Sc2Co2Ni15 (P63/mmc)
functional: DFT-r2SCAN
shear modulus: 86 GPa
Young's modulus: 223 GPa

KTeF5 (Pbcm)
functional: r2SCAN+rVV10
density: 3.78 g/cm³
energy above competing phases: -36 meV/atom
cohesive energy: 3.73 eV/atom
experiment: density 3.55 g/cm³ (pycnometry in perfluorotetralin)

chalcopyrite magnesium silicon arsenide
functional: Boltzmann equation in r2SCAN
share of the lattice thermal conductivity that is tunnelling between modes at 300 K by the Boltzmann equation in r2SCAN: 0.59 %
ratio of the best direction's lattice thermal conductivity to the worst's at 300 K by the Boltzmann equation in r2SCAN: 1.01
lattice thermal conductivity in its worst direction at 300 K by the Boltzmann equation in r2SCAN: 21.06 W/(m K)
mean width of the phonons, as a share of their frequency, at 300 K by the Boltzmann equation in r2SCAN: 0.53 %
mean lattice thermal conductivity in r2SCAN at 300 K: 21.16 W/(m K)

cubic Laves phase TaBe2
functional: DFT-r2SCAN
density: 9.59 g/cm³
cohesive energy: 5.40 eV/atom
states at Fermi level: 0.412 per eV per atom
experiment: density 8.95 g/cm³ (given as specific gravity)

B20 RuGe
functional: DFT-HSE06
lattice thermal conductivity in its best direction at 300 K by the Boltzmann equation in HSE06: 11.69 W/(m K)

ZnV13O18 (P1)
functional: r2SCAN+U
theoretical least direct gap: 0.57 eV

Y2GaS (No. 63), temperature: 300
functional: Boltzmann equation in PBEsol
mean width of the phonons, as a share of their frequency, at 300 K by the Boltzmann equation in PBEsol: 1.11 %
share of the lattice thermal conductivity that is tunnelling between modes at 300 K by the Boltzmann equation in PBEsol: 1.42 %

BaBi2O4 (No. 12), gap: HSE06, wavelength: 532, pitch: 239, height: 266
functional: r2SCAN with the gap of HSE06, with independent particles
film's refractive index n at 532 nm: 2.11
film's extinction coefficient k at 532 nm: 0.00

Sr2Ga (Pnma)
functional: DFT-PBEsol
volume: 34.4 Å³/atom

ordered In0.125Ga0.875As (No. 216)
functional: DFT-r2SCAN
static dielectric constant: 14.1

Ag6Au7 (R-3m)
functional: Meep, on r2SCAN
wire-grid extinction ratio at 193 nm: 10.0 dB
wire-grid transmittance at 193 nm: 24 %

Co2MnAl (Fm-3m), (210) surface
functional: DFT-r2SCAN
surface energy: 2.40 J/m2

spinel CuIr2S4, wavelength: 633, thickness: 10
functional: r2SCAN+rVV10
least plasma energy over polarisations: 2.29 eV
ratio of the second-greatest to the greatest of the three principal plasma energies: 1
width of the clear window above the lowest plasmon: 0.00 eV
reflectance at 633 nm: 33 %
plasmonic quality −ε1/ε2 at 633 nm: 0.00
lightness L*: 66

ZrTa2C3 (No. 164)
functional: r2SCAN, for the best-conducting or the mean polarisation
remark: above a zero of ε1 at 2.26 eV that is too damped to count
energy of the lowest plasmon for the best-conducting or the mean polarisation: 22.39 eV

HfV2O6 (No. 12)
functional: r2SCAN+U
formation energy: -2.89 eV/atom

BaMnTeO6 (P312)
functional: r2SCAN+U
theoretical least direct gap: 3.00 eV

double perovskite LiBa2ReO6
functional: r2SCAN+rVV10
volume: 13.2 Å³/atom

diindium pentatelluride (In2Te5) (No. 12), gap: own, wavelength: 589, thickness: 500
functional: r2SCAN+rVV10 with independent particles and r2SCAN+rVV10's gap
spread of the onset of absorption between polarisations: 0.18 eV
absorption coefficient at 589 nm: 48.92 per μm
limiting solar efficiency of a film 500 nm thick: 17.0 %
electronic permittivity by independent particles: 13.96

monoclinic strontium metaniobate
functional: G₀W₀@r2SCAN (with r2SCAN's spin-orbit coupling added)
theoretical least direct gap by G0W0 with spin-orbit coupling: 5.00 eV
theoretical excess of the least direct gap over the band gap by G0W0 with spin-orbit coupling: 0.00 eV

antiperovskite La3InO
functional: DFT-r2SCAN
formation energy: -1.59 eV/atom

CsAuTe(011) slab (No. 51)
functional: r2SCAN+rVV10
surface energy: 0.29 J/m2

ZrSeS (No. 11)
functional: DFT-HSE06
theoretical least direct gap: 1.50 eV

K4MgI6 (No. 229)
functional: r2SCAN+rVV10
bulk modulus: 12 GPa

cubic pyrochlore yttrium pyrogermanate
functional: DFT-r2SCAN
electronic permittivity by r2SCAN: 4.08